With r²SCAN + spin-orbit coupling, we obtain for Bi4Te5S in #8 (remark: The undoped crystal's own electrons and holes change the coefficient by 10 μV/K or more up to 10¹⁹ per cm³ at 300 K, up to 10²⁰ at 600 K and up to 10²⁰ at 900 K, and the second set's often at heavier doping and lower temperature too. Those values, of which some even have their sign reversed, hang on the gap, and on giving electrons and holes the same relaxation time. r2SCAN usually makes a gap too narrow. HSE06 gives these bands a gap of 0.04 eV) a undoped carriers of each sign (300 K) of 3e+18 per cm³, a undoped carriers of each sign (600 K) of 1.8e+19 per cm³ and a undoped carriers of each sign (900 K) of 4.6e+19 per cm³.
As measured, In2S3 (I41/amd) has a static permittivity of 13.5. With r²SCAN and r²SCAN+rVV10, we obtain for In2S3 in Cm a static dielectric constant of 38.
With HSE06 + spin-orbit coupling, we obtain for electrons in TlKO2 in #166 a Seebeck coefficient at 300 K (doping 1e+18 per cm³) of -349 μV/K, a Seebeck coefficient at 300 K (doping 1e+19 per cm³) of -165 μV/K and a Seebeck coefficient at 300 K (doping 1e+20 per cm³) of -47 μV/K.
With r²SCAN+rVV10 and r²SCAN, we obtain for Sn3GeSe4 in Pm an elastic constant (C46) of 1.7 GPa.
With r²SCAN + spin-orbit coupling, we obtain for ZnCdSe2 in #31 a undoped Seebeck coefficient (900 K) of -569 μV/K.
With DFT-r2SCAN, we obtain for InGeSbO6 in #102 (remark: without LO-TO splitting) a highest zone-center phonon frequency of 802 cm⁻¹.
With r²SCAN+rVV10, we obtain for NbP2S6 in P1 (at 300 K) a cubic forces at classical thermal displacements percent of harmonic of 17, a four phonon percent of heat carrying phonons scattering of 6 and a tunnelling percent of conductivity of 2.
Calculations on In3AsSe3 in #31 (absolute temperature 600 K) with r²SCAN+rVV10 yield a frequency below which heat is carried (50%) of 37 cm-1 and a frequency below which heat is carried (90%) of 85 cm-1.
With DFT-r2SCAN, we obtain for ZnBeS2 in I-42d (at 600 K) a frequency below which heat is carried in 100 nm grains (50%) of 73 cm-1 and a frequency below which heat is carried in 100 nm grains (90%) of 211 cm-1.
Calculations on CuPtPS2 in Cmc21 with DFT-r2SCAN yield an electronic permittivity of 17.6, an ionic permittivity of 1.88, a refractive index of 4.19, a birefringence of 0.208, a reflectance below the gap of 0.378 and an electronic polarisability of 16.8 Å³ per formula unit.
With PBEsol + spin-orbit coupling, we obtain for MoTaC in #129 a resistivity at 300 K of 28 μΩ cm.
With DFT-r2SCAN, we obtain for niobium phosphide (NbP) in #109 a mean phonon frequency of 273 cm-1, a Debye temperature of the mean phonon frequency of 524 K, a widest phonon gap of 31 cm-1, a zero point energy of 50.8 meV/atom and an isochoric specific heat at 298 K of 0.346 J/(g K).
Calculations on NH4BAsO4F in Cc with DFT-r2SCAN (remark: signs depend on the cell's orientation) yield a second-harmonic coefficient (d12) of 1.30 pm/V, a second-harmonic coefficient (d32) of -0.80 pm/V, a second-harmonic coefficient (d13) of -0.74 pm/V, a second-harmonic coefficient (d31) of -0.56 pm/V, a second-harmonic coefficient (d11) of 0.48 pm/V and a second-harmonic coefficient (d33) of -0.26 pm/V.
With DFT-r2SCAN, we obtain for magnesium thiochromite (MgCr2S4) in #227 (absolute temperature 300 K) a cubic forces at classical thermal displacements percent of harmonic of 16, a four phonon percent of heat carrying phonons scattering of 4 and a tunnelling percent of conductivity of 2.
With DFT-r2SCAN, we obtain for Li3LaAs2 in P-3m1 (at 300 K) a cubic forces at classical thermal displacements percent of harmonic of 18, a four phonon percent of heat carrying phonons scattering of 16 and a tunnelling percent of conductivity of 5.
With DFT-r2SCAN, we obtain for BiGaPd2Ti2 in #122 a mean on site force constant (Ti) of 130 N/m, a mean on site force constant (Pd) of 161 N/m, a mean on site force constant (Ga) of 112 N/m and a mean on site force constant (Bi) of 171 N/m.
With DFT-r2SCAN, we obtain for 211 MAX phase vanadium aluminum carbide (absolute temperature 600 K) a frequency below which heat is carried (50%) of 208 cm-1 and a frequency below which heat is carried (90%) of 285 cm-1.
With r²SCAN + spin-orbit coupling, we obtain for CuSrSbOSe2 in #11 (remark: The undoped crystal's own electrons and holes change the coefficient by 10 μV/K or more up to 10¹⁸ per cm³ at 900 K, and the second set's often at heavier doping and lower temperature too. Those values hang on the gap, and on giving electrons and holes the same relaxation time. r2SCAN usually makes a gap too narrow. HSE06 gives these bands a gap of 1.78 eV) a undoped carriers of each sign (600 K) of 2.4e+15 per cm³ and a undoped carriers of each sign (900 K) of 2.1e+17 per cm³.
With r²SCAN + spin-orbit coupling, we obtain for holes in Bi2SrBa3O9 in #164 (remark: The undoped crystal's own electrons and holes change the coefficient by 10 μV/K or more up to 10¹⁸ per cm³ at 600 K and up to 10²⁰ at 900 K, and the second set's often at heavier doping and lower temperature too. Those values, of which some even have their sign reversed, hang on the gap, and on giving electrons and holes the same relaxation time. r2SCAN usually makes a gap too narrow) a Seebeck coefficient at 300 K (doping 1e+18 per cm³) of 747 μV/K, a Seebeck coefficient at 300 K (doping 1e+19 per cm³) of 549 μV/K, a Seebeck coefficient at 300 K (doping 1e+20 per cm³) of 352 μV/K and a Seebeck coefficient at 300 K (doping 1e+21 per cm³) of 165 μV/K.
With HSE06 + spin-orbit coupling, we obtain for holes in Ti3B4 in Immm a Seebeck coefficient at 600 K (doping 1e+18 per cm³) of -2 μV/K, a Seebeck coefficient at 600 K (doping 1e+19 per cm³) of -2 μV/K, a Seebeck coefficient at 600 K (doping 1e+20 per cm³) of -2 μV/K and a Seebeck coefficient at 600 K (doping 1e+21 per cm³) of -1 μV/K.
With DFT-r2SCAN, we obtain for β-sodium disulfide (absolute temperature 300 K) a cubic forces at classical thermal displacements percent of harmonic of 27, a four phonon percent of heat carrying phonons scattering of 16 and a tunnelling percent of conductivity of 11.
With r²SCAN + spin-orbit coupling, we obtain for holes in PtCa6O8 in #225 a Seebeck coefficient at 300 K (doping 1e+18 per cm³) of 733 μV/K, a Seebeck coefficient at 300 K (doping 1e+19 per cm³) of 534 μV/K, a Seebeck coefficient at 300 K (doping 1e+20 per cm³) of 337 μV/K and a Seebeck coefficient at 300 K (doping 1e+21 per cm³) of 144 μV/K.
Calculations on RhAlCa2O5 in #36 with DFT-r2SCAN yield an elastic constant (C44) of 62.6 GPa, an elastic constant (C55) of 51.5 GPa and an elastic constant (C66) of 70.2 GPa.
Calculations on Ti2Ga2O7 in #14 with DFT-r2SCAN yield an isochoric specific heat at 298 K of 0.578 J/(g K).
Calculations on AlBa2H7 in #15 with DFT-r2SCAN (remark: without LO-TO splitting) yield a highest zone-center phonon frequency of 1550 cm⁻¹.
With r²SCAN + spin-orbit coupling, we obtain for Cu2CdGeTe3Se in Cm (remark: The undoped crystal's own electrons and holes change the coefficient by 10 μV/K or more up to 10¹⁹ per cm³ at 300 K, up to 10²⁰ at 600 K and up to 10²⁰ at 900 K, and the second set's often at heavier doping and lower temperature too. Those values, of which some even have their sign reversed, hang on the gap, and on giving electrons and holes the same relaxation time. r2SCAN usually makes a gap too narrow. HSE06 gives these bands a gap of 0.52 eV) a undoped Seebeck coefficient (best conducting, 300 K) of 15 μV/K, a undoped Seebeck coefficient (best conducting, 600 K) of -24 μV/K, a undoped Seebeck coefficient (best conducting, 900 K) of -32 μV/K, a undoped Seebeck coefficient (second, 300 K) of -58 μV/K, a undoped Seebeck coefficient (second, 600 K) of -38 μV/K and a undoped Seebeck coefficient (second, 900 K) of -18 μV/K.
Calculations on BaTe3S6 in Cmc21 with r²SCAN+rVV10 (remark: has imaginary modes; without LO-TO splitting) yield a highest zone-center phonon frequency of 359 cm⁻¹.
Calculations on holes in HgCuAgGeS4 in #82 with HSE06 + spin-orbit coupling yield a Seebeck coefficient at 300 K (doping 1e+18 per cm³) of 582 μV/K, a Seebeck coefficient at 300 K (doping 1e+19 per cm³) of 386 μV/K, a Seebeck coefficient at 300 K (doping 1e+20 per cm³) of 207 μV/K and a Seebeck coefficient at 300 K (doping 1e+21 per cm³) of 70 μV/K.
Calculations on Ba2TiSe3S in Immm with HSE06 + spin-orbit coupling yield a undoped Seebeck coefficient (c, 300 K) of 835 μV/K, a undoped Seebeck coefficient (c, 600 K) of 560 μV/K and a undoped Seebeck coefficient (c, 900 K) of 475 μV/K.
With r²SCAN + spin-orbit coupling, we obtain for holes in copper(I) oxide (Cu2O) in #63 (remark: The undoped crystal's own electrons and holes change the coefficient by 10 μV/K or more up to 10¹⁸ per cm³ at 600 K and up to 10¹⁹ at 900 K, and the second set's often at heavier doping and lower temperature too. Those values, of which some even have their sign reversed, hang on the gap, and on giving electrons and holes the same relaxation time. r2SCAN usually makes a gap too narrow. HSE06 gives these bands a gap of 1.89 eV) a Seebeck coefficient at 900 K (doping 1e+18 per cm³) of -28 μV/K, a Seebeck coefficient at 900 K (doping 1e+19 per cm³) of 305 μV/K, a Seebeck coefficient at 900 K (doping 1e+20 per cm³) of 421 μV/K and a Seebeck coefficient at 900 K (doping 1e+21 per cm³) of 234 μV/K.
With DFT-r2SCAN, we obtain for AuScS2 in R3m a mean electronic permittivity of 9.89.
Calculations on NiNa3H5 in #63 with DFT-r2SCAN yield a rms displacement at 298 K (Na, a) of 0.148 Å, a rms displacement at 298 K (Na, b) of 0.148 Å, a rms displacement at 298 K (Na, c) of 0.137 Å, a rms displacement at 298 K (Ni, a) of 0.111 Å, a rms displacement at 298 K (Ni, b) of 0.102 Å and a rms displacement at 298 K (Ni, c) of 0.094 Å.